r2SCAN + spin-orbit coupling gives Zr2FeRu [P4/mmm, no. 123] a μ_orb of Fe (spins ∥ c) of 0.025 μB and a m_orb(Fe) for M ∥ a of 0.027 μB. r2SCAN + spin-orbit coupling predicts that Rb2MnS3 [Cmce, no. 64] has a m_orb(Mn) for M ∥ a of -0.003 μB and a μ_orb of Mn (spins ∥ c) of -0.002 μB. r2SCAN + spin-orbit coupling predicts that Sc2CrRh9 [P4/mmm, no. 123] has a μ_orb of Cr (spins ∥ c) of 0.009 μB and a m_orb(Cr) for M ∥ a of 0.008 μB. r2SCAN + spin-orbit coupling gives KMnCl3 (potassium manganese chloride) [P4/mbm, no. 127] a μ_orb of Mn (spins ∥ c) of 0.005 μB and a m_orb(Mn) for M ∥ a of 0.005 μB. r2SCAN + spin-orbit coupling gives MnCoP [Pnma, no. 62] a Mn orbital moment for magnetization along the b axis of 0.016 μB and a m_orb(Mn) for M ∥ a of 0.017 μB. r2SCAN + spin-orbit coupling gives Zr4Mn2In5 [P2/m, no. 10] an orbital contribution to the Mn magnetic moment with spins oriented along [0.04 0 1] of 0.002 μB and a Mn orbital moment for magnetization along the b axis of 0.005 μB. r2SCAN + spin-orbit coupling predicts that SrVF4 [C2/c, no. 15] has a V orbital magnetic moment (spin quantization axis along [101]) of -0.028 μB. r2SCAN + spin-orbit coupling predicts that BaMnF6 [R-3m, no. 166] has a μ_orb of Mn (spins ∥ c) of -0.015 μB. r2SCAN + spin-orbit coupling gives SrLaNi10 [Pmmm] a m_orb(La) for M ∥ a of -0.008 μB and a La orbital moment for magnetization along the b axis of -0.008 μB. r2SCAN + spin-orbit coupling predicts that MgVBr4 [P2/m, no. 10] has an orbital contribution to the V magnetic moment with spins oriented along [−0.55 0 1] of -0.005 μB and an orbital contribution to the V magnetic moment with spins oriented along [1 0 0.61] of -0.006 μB. r2SCAN + spin-orbit coupling gives Y2Fe3Ir2B4 [Fmmm, no. 69] a μ_orb of Y (spins ∥ c) of -0.002 μB, a μ_orb of Ir (spins ∥ c) of 0.014 μB and a m_orb(Y) for M ∥ a of -0.003 μB. r2SCAN + spin-orbit coupling gives Fe2CoNi5 [Pbam, no. 55] a m_orb(Fe) for M ∥ a of 0.050 μB, a Fe orbital moment for magnetization along the b axis of 0.050 μB and a Co orbital moment for magnetization along the b axis of 0.066 μB. r2SCAN + spin-orbit coupling predicts that La2Fe3CoSi4 [P-4m2] has an orbital contribution to the Co magnetic moment with spins oriented along [1 0.95 0] of 0.069 μB and an orbital contribution to the Co magnetic moment with spins oriented along [−0.95 1 0] of 0.064 μB. r2SCAN + spin-orbit coupling gives V2NiPt8 [Immm] a μ_orb of V (spins ∥ c) of 0.013 μB, a μ_orb of Ni (spins ∥ c) of 0.042 μB and a Ni orbital moment for magnetization along the b axis of 0.033 μB. r2SCAN + spin-orbit coupling gives Fe2Co3Ni2 [C2/m, no. 12] an orbital contribution to the Fe magnetic moment with spins oriented along [1 0 −0.37] of 0.060 μB, an orbital contribution to the Ni magnetic moment with spins oriented along [1 0 −0.37] of 0.051 μB and a Fe orbital moment for magnetization along the b axis of 0.054 μB. r2SCAN + spin-orbit coupling predicts that FePd7Cu4 [P-3m1] has a μ_orb of Fe (spins ∥ c) of 0.048 μB and a m_orb(Fe) for M ∥ a of 0.057 μB. r2SCAN + spin-orbit coupling gives Ti2CrNi [P4/mmm, no. 123] a μ_orb of Cr (spins ∥ c) of -0.007 μB and a m_orb(Cr) for M ∥ a of -0.004 μB. r2SCAN + spin-orbit coupling gives FeRhPt2 [Cmmm, no. 65] a Fe orbital moment for magnetization along the b axis of 0.066 μB, a Rh orbital moment for magnetization along the b axis of 0.043 μB, a Pt orbital moment for magnetization along the b axis of 0.057 μB, a m_orb(Fe) for M ∥ a of 0.070 μB, a m_orb(Rh) for M ∥ a of 0.035 μB and a m_orb(Pt) for M ∥ a of 0.059 μB. r2SCAN + spin-orbit coupling gives SrCr(PO4)2 [C2/m, no. 12] an orbital contribution to the Cr magnetic moment with spins oriented along [1 0 0.85] of -0.048 μB and an orbital contribution to the Cr magnetic moment with spins oriented along [−0.72 0 1] of -0.030 μB. r2SCAN + spin-orbit coupling predicts that Ni5Pt [P4/mmm, no. 123] has a μ_orb of Pt (spins ∥ c) of 0.067 μB and a m_orb(Pt) for M ∥ a of 0.098 μB. r2SCAN + spin-orbit coupling gives MnIr5Ga4 [P4/mmm, no. 123] a μ_orb of Mn (spins ∥ c) of 0.050 μB and a m_orb(Mn) for M ∥ a of 0.048 μB. r2SCAN + spin-orbit coupling predicts that VNi6Pd [P4/mmm, no. 123] has a μ_orb of Pd (spins ∥ c) of 0.015 μB. r2SCAN + spin-orbit coupling gives Fe7Co [P2/m, no. 10] an orbital contribution to the Co magnetic moment with spins oriented along [1 0 0.12] of 0.071 μB and an orbital contribution to the Co magnetic moment with spins oriented along [−0.09 0 1] of 0.075 μB. r2SCAN + spin-orbit coupling predicts that Ti3Co2Au [P4/mmm, no. 123] has a m_orb(Au) for M ∥ a of -0.012 μB.